Simulation summary

HISS run on monoclinic ZrO2, osmium substitutional on zirconium (OsZr), net spin 0 μB at charge -2 and 1 μB at charge -3, in a metastable form at charge -2 (remark: a lower electronic state was found; one charge is never the lowest (negative U); such values missed their lab check) finished: ΔE_rel at q = -2, initial geometry q = -3 = 2.17 eV
PBE0-D3(BJ)//ωB97X-D3(BJ) run on gaseous ZrOF, name: fluorooxozirconium (remark: not checked against measurements) finished: ionisation energy (vertical) = 7.31 eV, adiabatic ionisation energy = 7.21 eV, vertical first electron affinity = 1.31 eV, electron affinity E(optimized neutral) − E(optimized anion) = 1.33 eV, anion vertical electron detachment energy (VEDE) = 1.38 eV
optB88-vdW//rev-vdW-DF2 run on SiH2I2* → SiHI2* + H* on Si-terminated C54-TiSi2(111) with 17.6 Ti/nm² preadsorbed, 1.36 nm² cell (remark: the same calculation in rev-vdW-DF2 missed its lab check on clean surfaces' barriers; no saddle, as the path falls straight to the products; a reactant or product has no intact minimum; further bonds break past the saddle) finished: barrier along the proposed path, relative to the gas-phase reactant = -4.56 eV
r²SCAN-D4//ωB97X-D3(BJ) run on reaction Ru(CO)4(PF3)(g) + e⁻ → Ru(CO)3(PF3)⁻(g) + CO(g) (remark: not checked against measurements) finished: minimum energy thermochemically required for the reaction at 0 K = -0.69 eV
r²SCAN + Boltzmann transport run on bcc Mo(211) with one surface Mo vacancy per cell, 146 Å² surface cell (remark: this method missed its lab check) finished: diffusivity of surface scattering, 1 - p (0 if perfectly specular) = 0.648, resistivity increase due to surface scattering times film thickness, per surface, for thick films, averaged over the direction of current flow = 7.44 μΩ cm nm, (ρ − ρ_bulk)·d per surface of a thick film, current parallel to [1-1-1] = 6.36 μΩ cm nm, (ρ − ρ_bulk)·d per surface of a thick film, current parallel to [01-1] = 8.51 μΩ cm nm, cross section for diffuse scattering per defect = 38.7 Å², increase in ρt over the clean surface, normalized to 1 defect per nm² = 4.44 μΩ cm nm
r²SCAN-D4//ωB97X-D3(BJ) run on electron-impact fragmentation of SbH2(NCO) gas into the positive ion SbH2⁺ and the negative ion NCO⁻ (remark: not checked against measurements) finished: minimum energy thermochemically required for the reaction at 0 K = 8.57 eV
HSE06 on r²SCAN geometries run on a-InGaZnO4 model prepared by cooling at 3 K/ps, O atom (bonded to 1 In, 1 Ga and 2 Zn at 1.84 to 2.36 Å), defect-free, quenched sample 4 (remark: such values missed their lab check; a learned potential made the glass) finished: ¹⁷O quadrupolar coupling constant C_Q = -4.05 MHz
DFT-r2SCAN run on bixbyite In2O3, hydrogen interstitial (H_i), charge +1, C1 symmetry, local vibrational mode: the 4th highest of 4, mostly of atoms other than the defect's H, in a phonon gap finished: fraction of the mode's kinetic energy on one O atom 0.99 Å from the defect H atom = 0.58